First-principles data

PdNi3 (I4/mmm), spin polarisation off / r²SCAN / calculated energy band gap: 0.00 eV
Mn2Fe3Pt2Ni3 (P4/mmm) / GGA-PBEsol (remark: doubtful) / unit cell dimension a: 2.641 Å / lattice constant c: 17.45 Å / mass density: 11.51 g cm⁻³ / mean nearest-neighbour distance: 2.515 Å
Ge2HgS2Te (P-3m1), pressurized to 3 GPa / optB86b-vdW / calculated energy band gap: 0.00 eV
V2ZrN (Cmmm) / HSE06 (remark: doubtful: it includes the strain energy of another functional's geometry) / heat of formation: -0.85 eV per atom
ordered MgSe0.125Te0.875 (Pmm2) / GGA-PBEsol / cell volume per atom: 32.4 A^3/atom
GaBiTeO6 (P312) / HSE06 / K0: 152 GPa
ordered PbSe0.4S0.4Te0.2 (Immm), in the Ba5Se2S2Te lattice / HSE06 / mean nearest-neighbour distance: 3.084 Å / average of the 6 shortest interatomic distances from the Pb site: 3.324 Å
ordered Sc0.5Ga0.5N (R-3m) / r²SCAN / lowest q = 0 optical phonon frequency ν_opt (minus sign if imaginary): 130.4 1/cm